Computed values

formula & symmetry & case & theory & result \\
\hline
CaPtBi & F$\bar{4}$3m & - & DFT (r2SCAN) & ΔH$_f$ -0.84 eV atom⁻¹ \\
RbRhO$_2$ & R$\bar{3}$m & - & DFT (PBE) & shear modulus 65 GPa; Young's modulus E 163 GPa \\
MgAuGa & P$\bar{6}$2m & - & the RPA on formation and cohesion (on PBEsol's orbitals) & atomisation energy per atom within the random phase approximation (RPA) 2.85 eV atom⁻¹; RPA formation energy -0.44 eV atom⁻¹ \\
Pb$_2$Zn(BO$_3$)$_2$ & C2 & spin-unpolarized & r2SCAN+rVV10 & ΔH$_f$ -1.96 eV atom⁻¹ \\